bare NiAl(110) following nitrogen adsorption, 4.3 × 10¹⁴ cm⁻² N added, 0.92 nm² slab cell by RPBE//r2SCAN+rVV10 (remark: a rebuilt layer, which a real surface needn't reach; r2SCAN+rVV10 missed its lab check on level shifts) -> work function change relative to the unmodified surface -0.38 eV